{"compound": "aqueous Ge(SiH3)(OH)2-SiH3 + HF2⁻ reaction (Ge–Si cleavage, SiGe cluster model)", "system": "with 3 extra explicit water molecules and 1 M etchant, via a direct route with no adduct, other than the lowest route identified", "method": "ωB97M-V/SMD//B3LYP-D4", "remark": "this method missed its lab check; ωB97M-V's barriers for Ge and SiGe are far above those from measured etch rates", "Gibbs energy barrier at 25 °C (largest rise from the reactants or any minimum reached first) [kJ/mol]": 133.5}